formula	space group	system	theory	remark	result
GeSb2S4	R3m	on the lattice of GeSb2Se4	r2SCAN+rVV10	doubtful	DOS near EF (about ±0.2 eV) 0.075 states/eV per atom
AuCuSn2	R-3, rhombohedral	-	PET-MAD-S 1.6 (machine-learned potential)	-	minimum optical phonon frequency ω_min at the Γ point (imaginary modes negative) 47.72 cm^-1